triclinic O4N3H9S2 (P1, No. 1) was studied in r2SCAN+D4, where its volume equals 9.8 Å3/atom.